| Crystal | Space group | Method | net magnetic moment μ [μ_B/atom] |
|---|---|---|---|
| intermetallic TaIr₃Pd₂ | P3̄m1, No. 164 | r2SCAN | 0.00 |